Compound, Space group, System, Functional, Remark, "Lowest principal value of the migration dipole tensor, P_saddle − ⟨P_ground⟩ with the ground state averaged over its orientations (positive when it dilates the lattice) [eV]", "Intermediate principal component of the activation elastic dipole, saddle point minus orientation-averaged ground state (positive if it expands the crystal) [eV]", Largest principal value of the saddle-point elastic dipole tensor relative to the orientationally averaged ground-state dipole tensor (positive for lattice expansion) [eV]
monoclinic HfO2, P21/c, "indium hopping between interstitial positions, path: the lowest for long-range travel within one plane, charge +3", PBEsol, a rival form or path lies close; not checked against measurements, 3.5, 10.8, 18.0
diamond (C), -, "nitrogen hopping between interstitial positions, path: the lowest for long-range travel, charge 0", PBEsol, the same calculation in r2SCAN missed its lab check, -17.1, -10.7, 28.3